Computed values

We ran DFT (r2SCAN) on Li interstitial at the C-core 30° Shockley partial dislocation in CSi (space group F-43m) (Burgers vector 1/6⟨112⟩, line along ⟨110⟩, glide plane (111), core structure: glide set, with its core atoms paired along the line, one defect per 12.3 Å of line) (remark: this method missed its lab check in Si) and found that its segregation energy to the dislocation for charge state +1, sign chosen so that positive means attraction is 0.51 eV.